Simulation summary

We ran GGA-PBE on defect stannite ZnIn2Se4 (space group I-42m) and found that its relative energy vs. the I-4 polymorph is 0.88 meV atom⁻¹.

We ran GGA-PBE on ordered ZnS0.75Se0.25 (space group P3m1) (+2% biaxial strain in the (0001) plane) and found that its cell volume per atom is 21.6 Å^3/atom.